Computed values

Formula, System, Functional, Remark, Result
a-InGaZnO₄ terminated by OH at an areal density of 6.9 nm⁻², "band of the O-H stretch of OH bonded to Ga and In (one mode per cell) at the reacting site before the step O-H* + SiH3(NiPr2) → O-SiH3* + HNiPr2, 1.2 nm² cell", r2SCAN+rVV10, "one small patch, and a learned potential made the glass", avg. bond length (stretching bonds) 0.965 Å; Cartesian harmonic force constant k coupling the two atoms along their bond 48.9 eV/Å²
"SiO₂(101) (α-cristobalite, 4.9 single silanols/nm²)", "band of the O-H stretch of weakly hydrogen-bonded OH bonded to Si (the higher in wavenumber of 2 such; 3 modes per cell) at the reacting site before the step O-H* + Hf(OiPr)4 → O-Hf(OiPr)3* + iPrOH, 1.6 nm² cell", rev-vdW-DF2, -, avg. bond length (stretching bonds) 0.976 Å
β-Si₃N₄(101̄0) with NH₂ and NH coverages of 4.5 and 4.5 nm⁻², "band of the Si-N stretch of NH bonded to Hf and Si (one mode per cell) at the reacting site after the step N-H* + Hf(NMe2)4 → N-Hf(NMe2)3* + HNMe2, 1.3 nm² cell", rev-vdW-DF2, the product may have lower forms, avg. bond length (stretching bonds) 1.707 Å
clean Mo(110), "band of the antisymmetric C-H stretch of CH3 bonded to three Mo (one mode per cell) at the reacting site before the step Me* → CH2* + H* (earlier: Me is adsorbed alone), 1.1 nm² cell", PBEsol, -, avg. bond length (stretching bonds) 1.137 Å